Computed values

Calculations on P(Si)–P(Si) in sinoite (Si2N2O) (charge -2, C1 symmetry, local vibrational mode: the highest of 2, mainly a stretch of N-P) with r2SCAN meta-GGA yield a share of the mode's kinetic energy (on an N 1.53 Å from the defect's P) of 0.74, a share of the mode's kinetic energy (on the defect's P) of 0.17 and a share of the mode's kinetic energy (on a nearby Si) of 0.03.
With ωB97M-V/SMD//B3LYP-D4, we obtain for the aqueous cleavage of the Si-N bond of SiF3-N(SiH3)2 (a cluster model of silicon nitride) by H2O2 (keeping its O-O bond) (3 further explicit waters, etchant at 1 mol/L, associative path) (remark: this method missed its lab check) an electronic energy of the product complex relative to the separated reactants of -58.7 kJ/mol.